DFT results

formula  space group  system  method  remark  result
(010) Sr2CaMoO6 surface  P21/c, monoclinic  -  r2SCAN meta-GGA  -  surface energy 1.07 J/m²
Zn9O8F2  P-4m2, tetragonal  -  r2SCAN meta-GGA  -  net magnetic moment 0.00 μB per atom
ordered LaGa0.5Al0.5O3  R-3, rhombohedral  -  HSE06 hybrid DFT  -  computed band gap 5.90 eV
ordered Na0.5Li0.5Mg2Ga0.5Al0.5Te4  P-42m, tetragonal  -  r2SCAN+rVV10  -  formation energy -0.88 eV per atom
HoNi6Pt24Pb  P4/mmm, tetragonal  -  r2SCAN meta-GGA  4f moments left out; the magnetic order is undecided  net magnetic moment 0.35 μB per atom
Na3O(N3)  P4/mbm, tetragonal  (100) slab  r2SCAN+rVV10  -  surface energy 0.47 J/m²
ordered Sr0.5Ca0.5O2  C2, monoclinic  -  r2SCAN meta-GGA  -  shear modulus 39 GPa; Young's modulus 102 GPa
Sc5SiSe4  I4/m, tetragonal  -  r2SCAN+rVV10  -  density 4.66 g/cm³; energy above competing phases 4 meV/atom; cohesive energy 5.36 eV/atom; states at Fermi level 0.47 per eV per atom
(0001) ThSi3N surface  P-3m1, trigonal  -  r2SCAN meta-GGA  -  surface energy 1.21 J/m²
Zr2NbTe2  I4/mmm, tetragonal  spin-restricted  r2SCAN+rVV10  -  density 7.16 g/cm³; cohesive energy 5.48 eV/atom; states at Fermi level 0.507 per eV per atom
ordered Zr0.5Ti0.5Se2  P2/m, monoclinic  -  r2SCAN+rVV10  -  density 5.27 g/cm³; energy above competing phases 19 meV/atom; cohesive energy 5.02 eV/atom
ScTi8N9  I4/mmm  -  r2SCAN meta-GGA  -  volume 9.7 Å³ per atom
Gd2MgNiO6  P21/c, monoclinic  -  r2SCAN meta-GGA  -  largest atomic moment 6.86 μB; magnetisation 0.00 T; lead of parallel spins over the best other order -2 meV per magnetic atom
Hf4ZrC4N  C2/m, monoclinic  -  r2SCAN meta-GGA  -  bulk modulus 250 GPa
NaCa3IrO6  R-3c, rhombohedral  -  r2SCAN meta-GGA  -  shear modulus 57 GPa; Young's modulus 146 GPa
NiPt3Zn4  I4/mmm, tetragonal  -  r2SCAN meta-GGA  -  formation energy -0.52 eV per atom